Relaxed structures from a DFT study of these cases:
- bulk tetragonal (P4mm) PbZr0.5Ti0.5O3; ordered alloy, stress-free
- bulk CsCl-type NiAl; stress-free
- a shorted capacitor of tetragonal (P4mm) PbZr0.5Ti0.5O3 (001) between Ni-ended NiAl(001) electrodes; 16 cation planes thick, ending in (Zr,Ti)O2 below and PbO above, ordered alloy, CsCl-type NiAl strained to fit the film, abrupt single-domain model

They can include metastable forms, forms that only their symmetry keeps from distorting, and reference structures, such as a clean host or a free molecule. Many lattices were held, and may come from another functional. Learned potentials proposed many of the starting structures, and made any amorphous part.

A periodic stack of film and electrode (12 Al, 16 Ni, 48 O, 16 Pb, 8 Ti and 8 Zr atoms), relaxed in r2SCAN+rVV10 with its third lattice vector free:
108
Lattice="5.6398 0 0 0 5.6398 0 1.4099 1.4099 44.8223" pbc="T T T"
Pb 2.796 2.82 0.017
Pb 5.64 5.616 0.017
O 1.371 1.464 1.605
O 4.276 1.456 1.6
O 1.363 4.183 1.61
O 4.284 4.191 1.605
Zr 2.816 5.635 1.924
Ti 5.628 2.808 1.972
O 5.609 2.789 3.736
O 2.789 5.609 3.913
Pb 2.789 2.789 4.276
Pb 5.609 5.609 4.276
O 1.331 1.428 5.851
O 4.247 1.428 5.852
O 1.331 4.151 5.85
O 4.247 4.151 5.851
Ti 5.609 2.789 6.222
Zr 2.789 5.609 6.158
O 5.609 2.789 7.982
O 2.789 5.609 8.154
Pb 2.789 2.789 8.522
Pb 5.609 5.609 8.522
O 1.331 1.428 10.097
O 4.247 1.428 10.096
O 1.331 4.151 10.097
O 4.247 4.151 10.097
Zr 2.789 5.609 10.401
Ti 5.609 2.789 10.469
O 5.609 2.789 12.23
O 2.789 5.609 12.397
Pb 2.789 2.789 12.766
Pb 5.609 5.609 12.766
O 1.331 1.428 14.34
O 4.247 1.428 14.34
O 1.331 4.151 14.34
O 4.247 4.151 14.34
Zr 2.789 5.609 14.644
Ti 5.609 2.789 14.711
O 5.609 2.789 16.472
O 2.789 5.609 16.64
Pb 2.789 2.789 17.008
Pb 5.609 5.609 17.008
O 1.331 1.428 18.583
O 4.247 1.428 18.583
O 1.331 4.151 18.583
O 4.247 4.151 18.583
Zr 2.789 5.609 18.888
Ti 5.609 2.789 18.954
O 5.609 2.789 20.716
O 2.789 5.609 20.883
Pb 2.789 2.789 21.248
Pb 5.609 5.609 21.248
O 1.331 1.428 22.822
O 4.247 1.428 22.823
O 1.331 4.151 22.819
O 4.247 4.151 22.822
Zr 2.789 5.609 23.134
Ti 5.609 2.789 23.188
O 5.605 2.785 24.951
O 2.763 5.582 25.128
Pb 2.724 2.742 25.471
Pb 5.562 5.544 25.471
O 1.284 1.376 27.03
O 4.2 1.38 27.019
O 1.288 4.108 27.035
O 4.196 4.104 27.03
Ti 5.542 2.723 27.387
Zr 2.732 5.552 27.386
O 5.597 2.777 29.171
O 2.846 5.666 29.427
Pb 2.493 2.504 29.614
Pb 5.324 5.313 29.614
Ni 2.903 5.723 31.599
Ni 5.747 2.927 31.763
Ni 2.941 2.95 31.99
Ni 5.77 5.761 31.99
Al 1.539 1.518 33.199
Al 4.318 1.498 33.186
Al 1.518 4.338 33.205
Al 4.338 4.359 33.199
Ni 2.924 2.923 34.715
Ni 5.736 2.916 34.724
Ni 2.919 5.739 34.724
Ni 5.743 5.744 34.715
Al 1.508 1.505 36.136
Al 4.32 1.5 36.134
Al 1.504 4.324 36.136
Al 4.325 4.328 36.136
Ni 2.916 2.903 37.584
Ni 5.719 2.899 37.597
Ni 2.914 5.734 37.611
Ni 5.723 5.736 37.584
Al 1.494 1.495 39.02
Al 1.49 4.31 38.977
Al 4.315 4.314 39.02
Al 4.309 1.489 39.056
Ni 2.877 2.925 40.338
Ni 5.737 2.917 40.346
Ni 2.868 5.687 40.347
Ni 5.745 5.697 40.338
O 2.826 2.926 42.21
O 5.737 2.917 42.224
O 2.818 5.637 42.222
O 5.746 5.646 42.21
Zr 4.271 1.451 42.525
Ti 1.45 4.27 42.601
O 1.45 4.27 44.363
O 4.244 1.424 44.487

A periodic stack of film and electrode (12 Al, 16 Ni, 48 O, 16 Pb, 8 Ti and 8 Zr atoms), relaxed in r2SCAN+rVV10 with its third lattice vector free, with forces of up to 0.15 eV/Å left:
108
Lattice="5.6398 0 0 0 5.6398 0 1.4099 1.4099 43.8836" pbc="T T T"
Pb 2.46 2.667 0.068
Pb 5.487 5.28 0.068
O 1.357 1.471 1.71
O 1.322 4.142 1.71
O 4.291 4.177 1.71
O 4.246 1.426 1.76
Zr 2.768 5.588 1.874
Ti 5.541 2.721 2.063
O 5.609 2.789 3.834
O 2.794 5.614 3.907
Pb 2.742 2.755 4.242
Pb 5.575 5.562 4.242
O 1.333 1.43 5.873
O 4.25 1.43 5.877
O 1.333 4.153 5.874
O 4.25 4.153 5.873
Zr 2.791 5.611 6.1
Ti 5.611 2.791 6.206
O 5.611 2.791 7.99
O 2.791 5.611 8.122
Pb 2.791 2.791 8.431
Pb 5.611 5.611 8.431
O 1.333 1.43 10.065
O 4.25 1.43 10.064
O 1.333 4.153 10.065
O 4.25 4.153 10.065
Zr 2.791 5.611 10.301
Ti 5.611 2.791 10.395
O 5.611 2.791 12.179
O 2.791 5.611 12.324
Pb 2.791 2.791 12.627
Pb 5.611 5.611 12.627
O 1.333 1.43 14.262
O 4.25 1.43 14.262
O 1.333 4.153 14.262
O 4.25 4.153 14.262
Zr 2.791 5.611 14.499
Ti 5.611 2.791 14.593
O 5.611 2.791 16.378
O 2.791 5.611 16.522
Pb 2.791 2.791 16.825
Pb 5.611 5.611 16.825
O 1.333 1.43 18.46
O 4.25 1.43 18.46
O 1.333 4.153 18.46
O 4.25 4.153 18.46
Zr 2.791 5.611 18.697
Ti 5.611 2.791 18.791
O 5.611 2.791 20.575
O 2.791 5.611 20.721
Pb 2.791 2.791 21.024
Pb 5.611 5.611 21.024
O 1.333 1.43 22.66
O 4.25 1.43 22.66
O 1.333 4.153 22.659
O 4.25 4.153 22.66
Zr 2.791 5.611 22.896
Ti 5.611 2.791 22.992
O 5.611 2.791 24.777
O 2.791 5.611 24.918
Pb 2.791 2.791 25.22
Pb 5.611 5.611 25.22
O 1.339 1.445 26.854
O 4.268 1.448 26.852
O 1.342 4.161 26.853
O 4.265 4.158 26.854
Zr 2.807 5.627 27.092
Ti 5.629 2.809 27.185
O 5.638 2.818 28.993
O 2.831 5.651 29.1
Pb 2.855 2.848 29.409
Pb 5.667 5.675 29.409
O 1.395 1.491 31.005
O 4.308 1.488 31.009
O 1.392 4.212 31.003
O 4.311 4.215 31.005
Ti 5.673 2.853 31.222
Zr 2.851 5.671 31.267
Ni 1.423 1.499 33.005
Ni 4.314 1.494 33.006
Ni 1.42 4.239 33.006
Ni 4.319 4.243 33.005
Al 2.873 5.693 34.345
Al 2.875 2.877 34.363
Al 5.694 2.874 34.419
Al 5.697 5.695 34.363
Ni 1.481 1.467 35.83
Ni 4.285 1.465 35.832
Ni 1.48 4.299 35.84
Ni 4.287 4.301 35.83
Al 2.893 2.893 37.3
Al 5.711 2.891 37.299
Al 2.89 5.71 37.302
Al 5.713 5.713 37.3
Ni 1.493 1.495 38.766
Ni 4.308 1.488 38.777
Ni 1.487 4.307 38.795
Ni 4.315 4.313 38.766
Al 2.927 2.913 40.223
Al 5.712 2.893 40.224
Al 2.905 5.725 40.223
Al 5.733 5.747 40.223
Ni 1.521 1.533 41.473
Ni 4.353 4.341 41.473
Ni 1.486 4.306 41.634
Ni 4.289 1.47 41.715
O 1.555 4.375 43.466
O 4.25 1.43 43.583
